DFT results

When FeCaBaN<sub>2</sub> [C2/m, #12] is calculated with r²SCAN, the calculated density is 4.41 g/cm³, the decomposition energy ΔE<sub>d</sub> (compound minus competing phases) is 35 meV per atom and the atomisation energy per atom is 4.43 eV atom⁻¹.

When MoHfSb<sub>4</sub> [Cm, #8] is calculated with r²SCAN, the calculated density is 9.12 g/cm³, the decomposition energy ΔE<sub>d</sub> (compound minus competing phases) is -5 meV per atom, the atomisation energy per atom is 3.93 eV atom⁻¹ and the D(E<sub>F</sub>) is 0.07 per eV per atom.

When Bi<sub>2</sub>SnCs<sub>2</sub> [Ibam, #72] is calculated with r2SCAN+rVV10, the calculated density is 5.46 g/cm³ and the atomisation energy per atom is 2.45 eV atom⁻¹.

When CdPtZr [P6<sub>3</sub>/mmc, #194] is calculated with r²SCAN, the calculated density is 11.65 g/cm³, the decomposition energy ΔE<sub>d</sub> (compound minus competing phases) is 1 meV per atom, the atomisation energy per atom is 4.95 eV atom⁻¹ and the D(E<sub>F</sub>) is 0.48 per eV per atom.

When Au<sub>4</sub>Pd<sub>4</sub>Li [I4/mmm, #139] is calculated with r²SCAN, the calculated density is 14.26 g/cm³, the decomposition energy ΔE<sub>d</sub> (compound minus competing phases) is 7 meV per atom, the atomisation energy per atom is 3.75 eV atom⁻¹ and the D(E<sub>F</sub>) is 0.52 per eV per atom.

We ran HSE06 on RhCr<sub>7</sub>Mn<sub>16</sub>O<sub>32</sub> [P-1, #2] and found that its calculated density is 5.05 g/cm³ and its decomposition energy ΔE<sub>d</sub> (compound minus competing phases) is 10 meV per atom.

We ran r²SCAN on beta-ErLiO<sub>2</sub> and found that its calculated density is 6.87 g/cm³ and its decomposition energy ΔE<sub>d</sub> (compound minus competing phases) is 13 meV per atom.

When Ti<sub>9</sub>O<sub>2</sub>N<sub>4</sub> [C2/m, #12] is calculated with r²SCAN, the calculated density is 5.09 g/cm³, the decomposition energy ΔE<sub>d</sub> (compound minus competing phases) is 37 meV per atom, the atomisation energy per atom is 6.32 eV atom⁻¹ and the D(E<sub>F</sub>) is 0.48 per eV per atom.

We ran r2SCAN+D4 on Ac<sub>4</sub>N<sub>3</sub> [R-3m, #166] and found that its calculated density is 9.27 g/cm³, its decomposition energy ΔE<sub>d</sub> (compound minus competing phases) is 2 meV per atom and its D(E<sub>F</sub>) is 0.38 per eV per atom.

When V<sub>2</sub>TaF [Cmcm, #63] (NSP calculation) is calculated with r²SCAN, the calculated density is 8.87 g/cm³, the atomisation energy per atom is 4.80 eV atom⁻¹ and the D(E<sub>F</sub>) is 1.043 per eV per atom.

We ran r2SCAN+rVV10 on TlSc3N2 [P63/mmc] and found that its calculated density is 6.74 g/cm³, its decomposition energy ΔE<sub>d</sub> (compound minus competing phases) is -1 meV per atom, its atomisation energy per atom is 5.75 eV atom⁻¹ and its D(E<sub>F</sub>) is 0.31 per eV per atom.

We ran r²SCAN on Cu<sub>5</sub>Sm<sub>4</sub>P<sub>7</sub> [I-42m, #121] and found that its calculated density is 6.73 g/cm³, its decomposition energy ΔE<sub>d</sub> (compound minus competing phases) is 78 meV per atom and its D(E<sub>F</sub>) is 0.15 per eV per atom.

When Zn<sub>2</sub>GeTe<sub>4</sub> [I-42m, #121] is calculated with r2SCAN+rVV10, the calculated density is 5.59 g/cm³, the decomposition energy ΔE<sub>d</sub> (compound minus competing phases) is 17 meV per atom and the atomisation energy per atom is 2.78 eV atom⁻¹.

We ran r2SCAN+rVV10 on Hg<sub>3</sub>Y<sub>5</sub> [P6<sub>3</sub>/mcm, #193] and found that its calculated density is 7.97 g/cm³, its decomposition energy ΔE<sub>d</sub> (compound minus competing phases) is 69 meV per atom, its atomisation energy per atom is 3.44 eV atom⁻¹ and its D(E<sub>F</sub>) is 1.08 per eV per atom.

We ran r²SCAN on FeIn8(PF6)7F6 [P1] and found that its calculated density is 3.57 g/cm³, its decomposition energy ΔE<sub>d</sub> (compound minus competing phases) is 78 meV per atom and its atomisation energy per atom is 4.00 eV atom⁻¹.

When Re<sub>11</sub>Ta<sub>4</sub>Ti [Pm-3m, #221] is calculated with r²SCAN, the calculated density is 18.90 g/cm³, the decomposition energy ΔE<sub>d</sub> (compound minus competing phases) is 139 meV per atom, the atomisation energy per atom is 7.68 eV atom⁻¹ and the D(E<sub>F</sub>) is 0.61 per eV per atom.

When La2W2O9 [P-1] is calculated with r²SCAN, the calculated density is 7.47 g/cm³, the decomposition energy ΔE<sub>d</sub> (compound minus competing phases) is -24 meV per atom and the atomisation energy per atom is 6.83 eV atom⁻¹.

We ran r²SCAN on PrPdSn [P-62m] and found that its calculated density is 8.64 g/cm³, its decomposition energy ΔE<sub>d</sub> (compound minus competing phases) is -39 meV per atom and its D(E<sub>F</sub>) is 0.32 per eV per atom.

When InNaTe<sub>2</sub> [I-42d, #122] is calculated with r²SCAN, the calculated density is 4.25 g/cm³, the decomposition energy ΔE<sub>d</sub> (compound minus competing phases) is -15 meV per atom and the atomisation energy per atom is 2.76 eV atom⁻¹.

When La<sub>2</sub>CaSe<sub>4</sub> [I-42d, #122] is calculated with r2SCAN+rVV10, the calculated density is 5.74 g/cm³, the decomposition energy ΔE<sub>d</sub> (compound minus competing phases) is 7 meV per atom and the atomisation energy per atom is 5.40 eV atom⁻¹.

We ran r²SCAN on ordered Mg<sub>7</sub>Sn<sub>0.125</sub>Si<sub>0.875</sub>N<sub>6</sub> [F222, #22] and found that its calculated density is 3.04 g/cm³, its decomposition energy ΔE<sub>d</sub> (compound minus competing phases) is 99 meV per atom and its atomisation energy per atom is 4.15 eV atom⁻¹.

Experiment gives ZnTe (F-43m) a cohesive energy of 2.25 eV per atom (298 K). Experiment gives ZnTe (zincblende, F-43m) a density of 5.636 g/cm³. We ran r2SCAN+rVV10 on zinc-blende ZnTe (NSP calculation) and found that its calculated density is 5.70 g/cm³ and its atomisation energy per atom is 2.63 eV atom⁻¹.

When Fe<sub>2</sub>Mn<sub>13</sub> [P-1, #2] is calculated with r²SCAN, the calculated density is 6.48 g/cm³, the decomposition energy ΔE<sub>d</sub> (compound minus competing phases) is 40 meV per atom, the atomisation energy per atom is 3.38 eV atom⁻¹ and the D(E<sub>F</sub>) is 0.56 per eV per atom.

When MnNbB<sub>3</sub> [Cmcm, #63] is calculated with r²SCAN, the calculated density is 6.67 g/cm³, the decomposition energy ΔE<sub>d</sub> (compound minus competing phases) is 3 meV per atom, the atomisation energy per atom is 6.29 eV atom⁻¹ and the D(E<sub>F</sub>) is 0.27 per eV per atom.

We ran r²SCAN on PrNiIn [P-62m] and found that its calculated density is 8.01 g/cm³, its decomposition energy ΔE<sub>d</sub> (compound minus competing phases) is 7 meV per atom and its D(E<sub>F</sub>) is 0.96 per eV per atom.

We ran r2SCAN+rVV10 on MgZrO3 [R3c] and found that its calculated density is 4.76 g/cm³, its decomposition energy ΔE<sub>d</sub> (compound minus competing phases) is 55 meV per atom and its atomisation energy per atom is 6.70 eV atom⁻¹.

When GaHfGe [Cmcm, #63] is calculated with r²SCAN, the calculated density is 10.08 g/cm³, the decomposition energy ΔE<sub>d</sub> (compound minus competing phases) is 19 meV per atom, the atomisation energy per atom is 4.88 eV atom⁻¹ and the D(E<sub>F</sub>) is 0.36 per eV per atom.

We ran r2SCAN+U on Mg7ZnNi16O32 [I-42m] and found that its calculated density is 5.03 g/cm³ and its decomposition energy ΔE<sub>d</sub> (compound minus competing phases) is 33 meV per atom.

When Ag<sub>5</sub>Ba<sub>6</sub> [Immm, #71] is calculated with revTPSS, the calculated density is 5.76 g/cm³ and the D(E<sub>F</sub>) is 0.99 per eV per atom.

When CuK2P4O12 (Cc) is measured, the density is 2.91 g/cm³ (single crystal, X-ray diffraction). When CuK<sub>2</sub>P<sub>4</sub>O<sub>12</sub> [Cc, #9] is calculated with r²SCAN, the calculated density is 2.92 g/cm³, the decomposition energy ΔE<sub>d</sub> (compound minus competing phases) is -11 meV per atom and the atomisation energy per atom is 5.04 eV atom⁻¹.

We ran r²SCAN on PbSb2O6-type SrSb2O6 [P-31m] and found that its calculated density is 5.42 g/cm³, its decomposition energy ΔE<sub>d</sub> (compound minus competing phases) is -104 meV per atom and its atomisation energy per atom is 4.74 eV atom⁻¹.

When SnSb<sub>2</sub>O<sub>6</sub> [Pnma, #62] (NSP calculation) is calculated with r²SCAN, the calculated density is 6.34 g/cm³ and the atomisation energy per atom is 4.26 eV atom⁻¹.